{"formula": "Rh4CuAl5", "sg": "P4/mmm", "case": "(110) surface, 8.4 Å film", "xc": "r2SCAN+SOC", "density of electronic states g(E) within roughly 0.2 eV on either side of the Fermi level [states/eV per atom]": 0.417}
{"formula": "ZrRh₃Zn₂", "sg": "P-3m1, No. 164", "case": "(10-10)-oriented surface, 11.3 Å film", "xc": "GGA-PBEsol", "density of electronic states g(E) within roughly 0.2 eV on either side of the Fermi level [states/eV per atom]": 0.452}
{"formula": "Mg₂Pd₄Sn₃", "case": "(001)-oriented slab, about 9 Å thick ({0001} on the underlying hexagonal axes), with Pb for the outermost Sn", "xc": "HSE", "density of electronic states g(E) within roughly 0.2 eV on either side of the Fermi level [states/eV per atom]": 0.338}
{"formula": "TiAgZnIn", "sg": "P4mm", "case": "(110) surface, 8.4 Å film", "xc": "HSEsol", "density of electronic states g(E) within roughly 0.2 eV on either side of the Fermi level [states/eV per atom]": 0.455}
{"formula": "MgMo₄Ir₅", "sg": "P4/mmm, No. 123", "case": "(110)-oriented surface, 7.8 Å film", "xc": "LDA", "remark": "doubtful", "density of electronic states g(E) within roughly 0.2 eV on either side of the Fermi level [states/eV per atom]": 0.912}
{"formula": "La₅Pt₂", "sg": "C2/c, No. 15", "case": "(001)-oriented surface, 10.8 Å film", "xc": "r²SCAN", "density of electronic states g(E) within roughly 0.2 eV on either side of the Fermi level [states/eV per atom]": 1.220}
{"formula": "BaScSi", "sg": "P4/nmm, No. 129", "case": "(101)-oriented surface, 8.0 Å film", "xc": "r²SCAN", "density of electronic states g(E) within roughly 0.2 eV on either side of the Fermi level [states/eV per atom]": 0.906}
{"formula": "YHf₂Rh₃", "sg": "P4/mmm, No. 123", "case": "(101)-oriented surface, 9.2 Å film", "xc": "vdW-DF3-opt1", "density of electronic states g(E) within roughly 0.2 eV on either side of the Fermi level [states/eV per atom]": 0.780}
{"formula": "Sc₄AsTe₃", "sg": "I4/mmm, No. 139", "case": "(100)-oriented surface, 14.2 Å film", "xc": "HSEsol", "density of electronic states g(E) within roughly 0.2 eV on either side of the Fermi level [states/eV per atom]": 0.481}
{"formula": "Sc₂SbTe", "sg": "R-3m, No. 166", "case": "(11-20)-oriented surface, 8.2 Å film", "xc": "HISS", "density of electronic states g(E) within roughly 0.2 eV on either side of the Fermi level [states/eV per atom]": 0.609}
{"formula": "HoNi₂B₂C", "sg": "I4/mmm, No. 139", "xc": "HSE", "density of electronic states g(E) within roughly 0.2 eV on either side of the Fermi level [states/eV per atom]": 0.290, "spin polarisation near the Fermi level [%]": 21.01, "highest spin moment of any atom [μB]": 3.999}
{"formula": "HfRhAs", "sg": "Pnma, No. 62", "case": "(010)-oriented surface, 7.8 Å film", "xc": "optB86b-vdW", "density of electronic states g(E) within roughly 0.2 eV on either side of the Fermi level [states/eV per atom]": 0.552}
{"formula": "TaNb₂Mo₅", "sg": "I4/mmm, No. 139", "xc": "rMS-RPBEl", "density of electronic states g(E) within roughly 0.2 eV on either side of the Fermi level [states/eV per atom]": 0.530}
{"formula": "ordered In₀.₅Al₀.₅As₀.₅Sb₀.₅", "sg": "Pmmn, No. 59", "case": "(100)-oriented surface, 17.5 Å film", "xc": "HSE", "remark": "doubtful", "density of electronic states g(E) within roughly 0.2 eV on either side of the Fermi level [states/eV per atom]": 0.306}
{"formula": "YNbAsO", "sg": "P4/nmm, No. 129", "case": "(100)-oriented surface, 9.8 Å film", "xc": "TM", "density of electronic states g(E) within roughly 0.2 eV on either side of the Fermi level [states/eV per atom]": 0.457}
{"formula": "MnAu2Ag", "sg": "I-4m2", "case": "(100) surface, 8.0 Å film", "xc": "LDA", "remark": "doubtful", "density of electronic states g(E) within roughly 0.2 eV on either side of the Fermi level [states/eV per atom]": 0.558, "spin polarisation near the Fermi level [%]": -28.44}